Task: estimate the r2SCAN meta-GGA result for CuPtOCl2 (space group No. 15) (at the lattice parameters of PdPtOCl2) (remark: doubtful: a missing or small moment may come from starting with too little spin, or none).
Answer: density of states within about 0.2 eV of the Fermi level 0.577 states/eV per atom

Task: estimate the GGA-PBEsol result for TbFe4Au (space group No. 216).
Answer: density of states within about 0.2 eV of the Fermi level 2.104 states/eV per atom, spin polarisation near the Fermi level -78.41 % and largest spin moment on one atom 5.805 μB

Q: What does HISS give for Pd2Cd (space group No. 12) (at the lattice parameters of Pd2In)?
A: The density of states within about 0.2 eV of the Fermi level is 0.213 states/eV per atom.

Task: estimate the TPSS result for BaZnGa2In (space group No. 119).
Answer: density of states within about 0.2 eV of the Fermi level 0.323 states/eV per atom